Calculated properties

AgRhF5 (C2/c) / r²SCAN / saturation magnetic polarisation J_s: 0.12 T / degree of spin polarisation at the Fermi energy: -100 %
Y4InSi (P2_1/m, #11) / r²SCAN / saturation magnetic polarisation J_s: 0.057 T / degree of spin polarisation at the Fermi energy: 41 %
Y6Ga2O (P2_1/c, #14) / r²SCAN / saturation magnetic polarisation J_s: 0.21 T / degree of spin polarisation at the Fermi energy: 92 %
Cs2AcU3O12 (R-3m, #166) / r²SCAN / saturation magnetic polarisation J_s: 0.033 T / degree of spin polarisation at the Fermi energy: -92 %